Simulation summary

Ta(110) with a terrace Br coverage of 0.8 nm⁻², etch step *Ta + *Br → TaBr(g) (the Ta is an adatom, and takes Br from the terrace), 1.23 nm² cell; r²SCAN+rVV10; zero-point energy correction to the barrier height: -0.01 eV
chlorinated α-Al₂O₃(0001) with 5.1 on-top Cl and 5.1 bridging OH per nm², reaction O-H* + Ta(NMe2)5 → O-Ta(NMe2)4* + HNMe2 (first ligand exchange), 1.37 nm² cell; r²SCAN+rVV10; zero-point contribution to the activation energy from an intermediate: -0.06 eV; zero-point correction to ETS, with the separated reactants as the zero of energy: -0.01 eV; ZPE correction to the adsorption energy of the unreacted adsorbed state: 0.00 eV
bare Si0.5Ge0.5(100), with buckled dimers (p(2×2)), etch step CH3Cl(g) → CH3 (on 1 Ge) + Cl (on 1 Si) (CH3Cl breaking its C-Cl bond), 1.22 nm² cell; r²SCAN+rVV10 (remark: one random arrangement of the alloy); zero-point energy term ΔZPE in the reaction barrier from the adsorbed state: -0.05 eV; ZPE correction to ETS (referenced to the separated reactants): -0.02 eV; zero-point energy correction to the adsorption energy prior to reaction: 0.03 eV; vibrational zero-point correction to the product energy with respect to the infinitely separated reactants: -0.01 eV
clean GaP(110), etch step SOCl2(g) → Cl (on 1 Ga) + SOCl (on 1 P) (SOCl2 breaking its S-Cl bond), 1.25 nm² cell; r²SCAN+rVV10; difference in zero-point energy between the transition state and the adsorbed state (TS minus adsorbed): -0.01 eV; ZPE(TS) − ZPE(separated reactants): 0.00 eV; ZPE correction to the adsorption energy before reaction: 0.01 eV; zero-point contribution to the reaction energy, referenced to the separated reactants and taken to the product: 0.02 eV
OH-terminated α-cristobalite SiO₂(101) with 4.9 OH nm⁻² as single silanols, reaction O-SnMe(NMe2)2* + NH3 → O-SnMe(NH2)(NMe2)* + HNMe2 (co-reactant's ligand exchange; following O-H* + SnMe(NMe2)3 → O-SnMe(NMe2)2* + HNMe2; the grafted Sn is bonded to one O of the surface), 1.63 nm² cell; r²SCAN+rVV10; vibrational zero-point contribution to the energy barrier from the adsorbed state: -0.04 eV; ΔZPE‡ relative to the separated reactants: 0.06 eV; ZPE correction to the pre-reaction adsorption energy: 0.10 eV; zero-point energy correction to the reaction energy (separated reactants to separated products): 0.11 eV
hydroxylated wurtzite ZnO(0001) with 5.6×10¹⁴ cm⁻² bridging OH groups, reaction O-SnI3* + H2O → O-SnI2(OH)* + HI (co-reactant's ligand exchange; following O-H* + SnI4 → O-SnI3* + HI; the grafted Sn is bonded to two O of the surface; one surface proton has also moved), 1.08 nm² cell; r²SCAN+rVV10 (remark: other bonds change too; the polar slab has an unscreened field; the saddle may be that of another motion); ZPE shift of the forward reaction barrier, from the adsorbed state: -0.17 eV; zero-point correction to ETS, with the separated reactants as the zero of energy: -0.05 eV
bare Al(111), reaction N2H4 → NHNH2* + H* (dissociative adsorption), 1.10 nm² cell; r²SCAN+rVV10; ZPE shift of the forward reaction barrier, from the adsorbed state: -0.24 eV; zero-point correction to ETS, with the separated reactants as the zero of energy: -0.17 eV; ZPE correction to the adsorption energy of the unreacted adsorbed state: 0.07 eV; ΔE_ZPE of the product state, referenced to the separated reactants: -0.08 eV